Compound; Space group; System; Theory; Work function [eV]
Mg2MnB6; C2/m; (001) slab, film 12.4 angstroms in thickness; GGA-PBE; 3.7